r2SCAN+rVV10 predicts that Na2MnThSe4 (space group P2/m) has an electron effective mass for density of states calculations of 1.2 m_0, an effective DOS Nc (T = 300 K) of 3.3e+19 per cm³, a separation between the lowest conduction band and the next one of the same spin of 0.35 eV, an effective mass (holes) of 1.1 m_0, a m*_DOS,h of 1.9 m_0 and a valence band effective density of states Nv at room temperature of 6.5e+19 per cm³.

r²SCAN predicts that NaRu2P2 (space group I4/mmm) has a sodium electric field gradient (Vzz) of -0.79 ×10²¹ V/m², a η of the EFG at Na of 0.00, a Na NQCC (absolute value) of 1.98 MHz, a highest-frequency Na NQR line of 0.992 MHz, a ruthenium electric field gradient (Vzz) of 4.33 ×10²¹ V/m² and a η of the EFG at Ru of 0.00.